r2SCAN + transition-state theory predicts that interstitial H in a-InGaZnO$_4$ cooled at a rate of 3 K ps⁻¹ (sample #4, 168 atoms) (remark: a learned potential made the glass; the activation energy is too high, to judge by measurements) has an activation energy of the defect's diffusivity at charge +1, 100 to 400 °C of 1.21 eV and a log10 of the frequency factor D$_0$ for diffusion in cm²/s, charge +1, 100–400 °C of -1.2.
HSE06 ΔSCF gives a Hf atom (bonded to 4 O at 1.95 to 2.01 Å and 1 F at 2.30 Å; bonded to the added F; 1.4 Å into the amorphous HfO2 from the interface) at an O vacancy with added F (charge +1; 0.8 Å into the amorphous InGaZnO4 from the interface) in a stack of amorphous HfO$_2$ on an amorphous InGaZnO$_4$ substrate (remark: atoms' shifts narrowly missed their lab check; one small model of the interface; includes a wider rearrangement of the stack; atoms move off their sites; the frozen core made Hf's shifts 21% too large in test molecules) a Hf 4f core-electron binding energy shift (ΔCEBE), zeroed at the interior average of the amorphous HfO$_2$ film without the defect of 0.47 eV.
HSE06 ΔSCF on r2SCAN+rVV10 geometries predicts that a Si atom (in C2H6O2Si; bonded to 2 O, and to O of the surface) of the adsorbed product of the step O-Si(nPr)(OMe)2* + H → O-Si(OMe)2* + C3H8 (earlier: Si(nPr)(OMe)3 binds at O-H and loses OMe as MeOH) on (101) surface of α-cristobalite SiO$_2$ with a single-silanol density of 4.9 nm⁻² (at a coverage of 0.61/nm²) (remark: its lab check passed, but had no case like this; the product may have lower forms) has an E$_B$(Si 2p3/2) (adsorbate-free surface E$_{vac}$ = 0, calibrated to one experimental line) of 108.44 eV and a ΔE$_B$(Si 2p3/2) relative to the substrate line of -0.25 eV.
transition-state theory on optB88-vdW//r2SCAN+rVV10 predicts that the reaction [C6H5S]* + MoCl5 → Cl* + [C6H5S]MoCl4 at a full inhibitor layer of benzenethiol (bound by PhSH + NH2* → C6H5S* + NH3; 3.4 per nm²), less one molecule per cell, on amorphous Si$_3$N$_4$ with surface densities of 4.3 NH$_2$ and 4.3 NH per nm² (surface cell area 1.16 nm², p = 10 Pa) (remark: not checked against measurements; from a constrained structure, not a true saddle; its edge-sharing tetrahedra may be unusually reactive; one patch of a glass that a learned potential made; the slab has a lower form; with estimated vibrations) has a log10 of the first-order rate constant for reaction of the adsorbed species, in s⁻¹, at 400 °C of -3.2.